Simulation summary

With DFT-r2SCAN, we obtain for an O atom (bonded to 1 In, 1 Ga and 2 Zn; 3.72 Å from the defect) at an O vacancy holding two H (charge 0; as two H on metals; the missing O was bonded to 1 In, 1 Ga and 2 Zn; nearest metals Ga at 1.9 Å, Zn at 2.1 Å, Zn at 3.1 Å, In at 3.3 Å and In at 3.4 Å) in amorphous InGaZnO4 cooled from the melt at 270 K/ps (remark: not checked against measurements; a learned potential made the glass; includes a lasting rearrangement of the glass; with the core hole its sign may differ) an initial-state O 1s binding-energy shift (relative to its element's mean in the defect-free film) of -0.36 eV and an initial-state O 1s binding-energy shift (relative to the same atom without the defect) of -0.39 eV.